First-principles data

formula & symmetry & case & theory & remark & result \\
\hline
Mg2Pd2Sn & Immm & on the lattice of Mg2Pd2Ga & DFT (r2SCAN) & - & mean distance to the closest neighbouring atom 2.628 Å; mean distance d$_{avg}$ of the 4 nearest atoms from the Sn site 2.518 Å \\
CuHf$_{2}$W & No. 123 & in the unit cell of Ti$_{2}$WCu & DFT (r2SCAN) & - & mean distance to the closest neighbouring atom 2.699 Å; mean distance d$_{avg}$ of the 14 nearest atoms from the Hf site 2.886 Å \\
Cs2Cd2SPo2 & C2/m & +3% uniaxial strain along [001], other dimensions held & hybrid DFT (HSE06) & - & mean distance to the closest neighbouring atom 2.915 Å; shortest bond length from Cs to its first coordination sphere 3.456 Å; longest Cs–X distance (X = first-shell neighbor) 3.456 Å \\
atokite (Pd$_{3}$Sn) & - & (110) biaxial strain, ε$_{∥}$ = +3%, ε$_{⊥}$ = 0 & DFT (r2SCAN) & - & mean distance to the closest neighbouring atom 2.829 Å; shortest bond length from Pd to its first coordination sphere 2.829 Å; longest Pd–X distance (X = first-shell neighbor) 2.914 Å \\
AuO$_{6}$Sr$_{2}$Y & No. 225 & in the unit cell of Ba$_{2}$YAuO$_{6}$ & DFT (r2SCAN) & - & mean distance to the closest neighbouring atom 2.209 Å; mean distance d$_{avg}$ of the 12 nearest atoms from the Sr site 2.968 Å \\
Ge$_{2}$La$_{2}$Se & No. 166 & +0.75% [0001]/[11-20] shear strain & DFT (r2SCAN) & - & mean distance to the closest neighbouring atom 2.891 Å; shortest bond length from La to its first coordination sphere 3.136 Å; longest La–X distance (X = first-shell neighbor) 3.359 Å \\
Cu$_{2}$Sc & No. 191 & in the unit cell of ScZn$_{2}$ & DFT (r2SCAN) & - & mean distance to the closest neighbouring atom 2.643 Å; mean distance d$_{avg}$ of the 3 nearest atoms from the Cu site 2.487 Å \\
BrFTl$_{2}$ & No. 166 & in the unit cell of Cs$_{2}$FBr & hybrid DFT (HSE06) & - & mean distance to the closest neighbouring atom 3.256 Å; mean distance d$_{avg}$ of the 3 nearest atoms from the Tl site 3.162 Å \\
Sc3In2GaN6 & P3m1 & +2.25% shear strain between [1-100] and [0001] & DFT (r2SCAN) & - & mean distance to the closest neighbouring atom 2.071 Å; shortest bond length from In to its first coordination sphere 2.136 Å; longest In–X distance (X = first-shell neighbor) 2.189 Å \\
LaN & No. 70 & in the unit cell of LaO & DFT-PBEsol & - & mean distance to the closest neighbouring atom 2.315 Å; mean distance d$_{avg}$ of the 4 nearest atoms from the N site 2.345 Å \\
AlCsS$_{2}$ & No. 15 & - & DFT (r2SCAN) & doubtful: two programs disagree under PBEsol & mean distance to the closest neighbouring atom 2.614 Å; mean distance d$_{avg}$ of the 4 nearest atoms from the Al site 2.256 Å \\
Al2SnSe & I-42d & +3% biaxial strain in the (110) plane, other dimensions held & DFT (r2SCAN) & - & mean distance to the closest neighbouring atom 2.618 Å; shortest bond length from Se to its first coordination sphere 2.604 Å; longest Se–X distance (X = first-shell neighbor) 2.647 Å \\
GaIn$_{3}$Se$_{6}$ & No. 146 & in the unit cell of In$_{3}$GaS$_{6}$ & DFT (r2SCAN) & - & mean distance to the closest neighbouring atom 2.501 Å; mean distance d$_{avg}$ of the 4 nearest atoms from the Se site 2.601 Å \\
CuAu-ordered AlGaN$_{2}$ & - & +3.38% [100]/[001] shear strain & DFT (r2SCAN) & - & mean distance to the closest neighbouring atom 1.897 Å; shortest bond length from Al to its first coordination sphere 1.880 Å; longest Al–X distance (X = first-shell neighbor) 1.904 Å \\
Si3GeTe4I4 & P1 & -2.25% biaxial strain in the (010) plane, other dimensions held & r2SCAN+D3(BJ) & - & mean distance to the closest neighbouring atom 2.443 Å; shortest bond length from I to its first coordination sphere 2.429 Å; longest I–X distance (X = first-shell neighbor) 2.522 Å \\
MgN$_{4}$NiTh$_{2}$ & No. 25 & +4.5% [001]/[100] shear strain & DFT (r2SCAN) & - & mean distance to the closest neighbouring atom 2.178 Å; shortest bond length from Th to its first coordination sphere 2.283 Å; longest Th–X distance (X = first-shell neighbor) 2.914 Å \\